Computed values

| crystal | case | theory | remark | result |
|---|---|---|---|---|
| amorphous indium gallium oxide with an atomic In:Ga ratio of 2:1 | O atom (bonded to 3 In and 1 Ga; to 2 In and 1 Ga without the defect; 2.74 Å from the defect) at an O vacancy with one H 2.6 Å away (charge -1; as H on metal; the missing O was bonded to 2 In and 1 Ga; the metals nearest to the vacant site are In at 1.4 Å, In at 1.9 Å, Ga at 2.2 Å, In at 3.4 Å and In at 3.4 Å) | DFT (r2SCAN) | not checked against measurements; a learned potential made the glass; metals trap two of the electrons, and in HSE06 such forms are almost never as stable as charge +1; without the cell's charged background, about 0.2 eV higher per unit of positive charge; with the core hole its sign may differ | initial-state O 1s core-level binding energy shift relative to the O average in the defect-free film -0.76 eV; O 1s binding energy shift in the initial-state approximation, relative to the same atom without the defect -0.62 eV |
| H3PO4-assisted hydrolysis of the Si–O bond in the SiO2 cluster model Si(OSiH3)2Cl-OSiH3 in aqueous solution | 3 further explicit waters, etchant at 1 mol/L, associative path | ωB97M-V/C-PCM//B3LYP-D4 | this method missed its lab check; a structure keeps a stray imaginary mode | Gibbs energy ΔG at 25 °C of transition state 2 (2 hydrogen transfers) referenced to infinitely separated reactants 68.8 kJ/mol |
| amorphous indium zinc oxide with an atomic In:Zn ratio of 1:2 | In atom (bonded to 6 O; to 5 O without the defect; 3.58 Å from the defect) at interstitial H (charge -1; as a hydroxyl; nearest metals In at 2.4 Å, Zn at 2.5 Å, Zn at 2.5 Å, In at 2.6 Å and Zn at 3.4 Å) | DFT (r2SCAN) | such values missed their lab check, which had only other elements; a learned potential made the glass; it may ionize in a larger cell; metals trap two of the electrons, and in HSE06 such forms are almost never as stable as charge +1 | ¹¹⁵In NQCC (C_Q) -298 MHz; asymmetry parameter η of the electric field gradient tensor 0.60 |
| amorphous In-Ga-Zn oxide (In:Ga:Zn = 1:3:2) | Ga atom (bonded to 4 O; 3.68 Å from the defect) at interstitial H (charge -1; as H on metal; nearest metals Zn at 1.7 Å, Zn at 1.7 Å, Ga at 2.6 Å, Ga at 3.0 Å and Zn at 3.6 Å) | LAK on r2SCAN geometries | such values missed their lab check; a learned potential made the glass; usually not the lowest form at this charge | quadrupole interaction constant C_Q of the ⁷¹Ga nucleus 16.3 MHz |
| zinc-blende Si0.5Ge0.5 | Ni_Si center, an ordered alloy, charge -2, spin 1, about C3v symmetry, nucleus: Si with 4 Ge at 2.40 Å, 7.84 Å from the atom with the most spin, mean of 6 alike | r2SCAN on HSE06 geometries | the isotropic part lacks core polarization | Fermi-contact hyperfine coupling a for silicon-29 -5.19 MHz; anisotropic part b of the silicon-29 hyperfine interaction (where A∥ = a + 2b) -0.73 MHz |
| O vacancy near the interface of amorphous SiO2 on monolayer MoS2 | 6.1 Å into the amorphous SiO2 from interface 1, at a site bonded to 2 Si, Fermi level at the VBM of monolayer MoS2, against O2 molecules | r2SCAN+rVV10 | one site in one model; not checked against measurements | formation energy, charge state +2 5.88 eV; formation energy, charge state +1 6.07 eV; formation energy, charge state 0 6.00 eV |
| In-Ga-Zn oxide (amorphous, 2:1:2 metal atomic ratio) | O atom (bonded to 1 In, 1 Ga and 1 Zn at 1.87 to 2.12 Å), defect-free, quenched sample 5 | DFT (r2SCAN) | such values missed their lab check; a learned potential made the glass | ¹⁷O quadrupole coupling constant (C_Q) 5.52 MHz; asymmetry parameter η of the electric field gradient tensor 0.82 |
| m-zirconium dioxide | Ge_Zr-C_O, in its lowest form at each charge | DD-r2SCAN | not checked against measurements | lowest eigenvalue of the elastic dipole tensor in charge state -2, with the Fermi level at the VBM (positive for lattice expansion) -5.4 eV; middle of the three eigenvalues of the elastic dipole P, charge state q = -2, Fermi level pinned at the VBM, P > 0 for expansion 8.7 eV; largest elastic dipole eigenvalue at charge -2, Fermi energy at the valence-band maximum (positive if the lattice expands) 19.0 eV |